First-principles data

BEEF-vdW predicts that TaV3N3 (space group C2/m) has a near-Fermi-level density of states (DOS, window half-width ≈ 0.4 eV) of 0.626 states/eV per atom. hybrid DFT (HSE06) predicts that a TaW$_2$Mo$_8$(100) slab (space group C2/m, no. 12) (11.2 Å thin film) has a near-Fermi-level density of states (DOS, window half-width ≈ 0.2 eV) of 0.518 states/eV per atom. hybrid DFT (HSE06) predicts that a Be$_2$Zn$_3$Se$_5$(11$\bar{2}$0) slab (space group R3m, no. 160) (7.7 Å thin film) has a calculated energy band gap of 3.3 eV. DFT-PBEsol predicts that a Mo$_2$CoB$_2$(100) slab (space group Immm, no. 71) (6.3 Å thin film) has a work function Φ of 4.6 eV. hybrid DFT (HSE06) gives a silver atom occupying a zinc lattice site (site 1 of 3) in ZnSe (zinc selenide) (space group R3m, no. 160) (1/12 substitution) (remark: doubtful: it includes the strain energy of another functional's geometry) an energy of substitution of 2.4 eV. MN12-L gives Hf$_5$Ir$_3$ (space group P6$_3$/mcm, no. 193) a near-Fermi-level density of states (DOS, window half-width ≈ 0.4 eV) of 0.825 states/eV per atom. DFT-PBEsol gives a gallium atom occupying a zinc lattice site (next to 4 S) in ordered Mg$_{0.5}$Zn$_{0.5}$S$_{0.75}$Se$_{0.25}$ (space group R3m, no. 160) (1/8 substitution) (remark: doubtful: the moment doesn't fit the electron count, so bands are partly filled on this k-mesh) a total magnetization of the cell of 0.677 μB and a max. atomic spin moment m$_s$ of 0.156 μB. SOGGA gives NbTi$_2$SiC$_4$ (space group P3m1, no. 156) a near-Fermi-level density of states (DOS, window half-width ≈ 0.4 eV) of 0.333 states/eV per atom. r²SCAN+D3(BJ) predicts that Al substituting for Sb in Zr6BiSb (space group Pm-3) (1 in 8) has a near-Fermi-level density of states (DOS, window half-width ≈ 0.4 eV) of 1.224 states/eV per atom. HSE06+D3 predicts that ordered SnS$_{0.5}$Se$_{1.5}$ (space group Pmn2$_1$, no. 31) has a length of lattice vector a of 3.773 Å, a b-axis length of 6.527 Å, a c of 12.67 Å, a crystallographic density D$_x$ of 5.389 g cm⁻³, a mean nearest-neighbour distance of 2.636 Å and a mean interlayer distance of 6.336 Å. r²SCAN+D3(BJ)-ATM predicts that a gallium atom occupying a germanium lattice site in HfGeO$_4$ (hafnium germanate) (space group P$\bar{4}$2$_1$m, no. 113) (1/4 substitution) has an energy of substitution of 1.1 eV. mTASK gives a copper atom occupying a nickel lattice site (site 3 of 4) in MnFe$_2$Ni$_3$ (space group P4/mmm, no. 123) (x_Cu = 16.7%) a near-Fermi-level density of states (DOS, window half-width ≈ 0.4 eV) of 0.514 states/eV per atom, a near-E$_F$ spin polarization of -53.36 %, a total magnetization of the cell of 22.78 μB and a max. atomic spin moment m$_s$ of 3.786 μB. rev-vdW-DF2 predicts that a sheet of WMoSe2Te2 (space group C2/m) (1 layer) (remark: doubtful) has an ionization potential of 5.6 eV. hybrid DFT (HSE06) gives a neutral native lanthanum interstitial in La$_2$BiTe (space group I4$_1$/amd, no. 141) (32-atom cell, chemical potentials of the pure elements) (remark: doubtful: it includes the strain energy of another functional's geometry) a defect formation energy of 4.1 eV. rev-vdW-DF2 predicts that Au substituting for Ti in TiS (space group P63/mmc) (1 in 18) has a near-Fermi-level density of states (DOS, window half-width ≈ 0.4 eV) of 0.687 states/eV per atom. DFT-PBEsol gives a neutral vacant tantalum site in TaFePt$_2$ (space group P4/mmm, no. 123) (32 atoms per supercell) a near-Fermi-level density of states (DOS, window half-width ≈ 0.4 eV) of 0.627 states/eV per atom, a near-E$_F$ spin polarization of -66.34 %, a total magnetization of the cell of 11.9 μB and a max. atomic spin moment m$_s$ of 2.243 μB. DFT-PBEsol predicts that ordered MgSe$_{0.75}$S$_{0.25}$ (space group R3m, no. 160) has a Voigt–Reuss–Hill shear modulus of 7.65 GPa, an aggregate Young's modulus Y (VRH) of 21.44 GPa, a mixing energy relative to MgSe and MgS in the I$\bar{4}$3m structure of 1.655 meV/atom, an isotropic Poisson ratio (VRH) of 0.402, a longitudinal acoustic velocity (polycrystalline average) of 4.413 km/s and a polycrystalline transverse sound velocity of 1.787 km/s. DFT (r2SCAN) gives a NaZrS$_2$(11$\bar{2}$0) slab (space group R$\bar{3}$m, no. 166) (3.6 Å thin film) a mean nearest-neighbour distance of 2.556 Å, a z$_{max}$ − z$_{min}$ of the slab's atomic positions of 2.277 Å and a shortest interatomic contact of 2.466 Å. DFT (LDA) gives a sulfur atom occupying a nitrogen lattice site (site 3 of 4) in Hf$_2$CN (space group Pmm2, no. 25) (1/8 substitution) (remark: doubtful: it includes the strain energy of another functional's geometry) an energy of substitution of 2.8 eV. hybrid DFT (HSE06) gives Y2CuSe (space group Cmcm) a near-Fermi-level density of states (DOS, window half-width ≈ 0.2 eV) of 0.458 states/eV per atom. SevenNet-l3i5 (machine-learned potential) gives a Mg$_4$GaSn(101) slab (space group P4/mmm, no. 123) (7.6 Å thin film) a surface formation energy of 0.4 J/m². PET-OMAD-S (machine-learned potential) predicts that Pd2Au2Ag3 (space group C2/m) has a lowest zone-centre optic mode frequency (negative when imaginary) of 78.76 cm-1. r²SCAN+D3(BJ)-ATM predicts that the (100) face of RbCaF$_3$ (rubidium calcium fluoride) (space group P4/mbm, no. 127) (12.5 Å thin film) has an electron affinity (EA) of 1.2 eV. SevenNet-0 (machine-learned potential) gives ordered Hf$_{1.5}$Ti$_{0.5}$CrSi$_2$ (space group Amm2, no. 38) a Voigt–Reuss–Hill shear modulus of 59.15 GPa, an aggregate Young's modulus Y (VRH) of 158.4 GPa, a highest Γ-point phonon frequency of the simulation cell of 489.7 cm-1, an isotropic Poisson ratio (VRH) of 0.339, a longitudinal acoustic velocity (polycrystalline average) of 5.351 km/s and a polycrystalline transverse sound velocity of 2.643 km/s.